| compound | symmetry | functional | remark | Debye-averaged speed of sound [km s⁻¹] | maximum sound velocity over all directions [km s⁻¹] | speed of the slowest acoustic mode in its slowest direction [km s⁻¹] | polycrystalline acoustic impedance [MRayl] | Cahill–Watson–Pohl κ_L,min at room temperature [W/(m·K)] |
|---|---|---|---|---|---|---|---|---|
| Hg2Sn3S8 | C2/m, No. 12 | r2SCAN+rVV10 | - | 2.05 | 4.84 | 1.28 | 21.1 | 0.51 |
| V2O5 | Pmc2_1, No. 26 | r²SCAN | - | 2.74 | 7.66 | 1.69 | 14.2 | 0.88 |
| CuNi3O4 | Pm-3m, No. 221 | r²SCAN | - | 3.95 | 7.14 | 3.32 | 48.0 | 1.40 |
| BaPt4Ge12 | Im-3, No. 204 | GGA-PBE | metallic, and in good metals electrons carry most of the heat | 1.37 | 4.01 | 0.91 | 31.6 | 0.44 |
| SrTh2N2F4 | I4/mmm, No. 139 | r2SCAN+rVV10 | - | 2.98 | 5.61 | 2.31 | 38.1 | 0.83 |
| Zn2GaTaN4 | I-42m | r²SCAN | - | 3.48 | 6.43 | 2.50 | 45.1 | 1.10 |
| NaTa(BO3)2 | R-3, No. 148 | r²SCAN | - | 2.96 | 6.79 | 1.84 | 24.7 | 1.10 |
| KLaSe2 | R-3m | r2SCAN+rVV10 | - | 2.48 | 4.37 | 1.95 | 17.1 | 0.45 |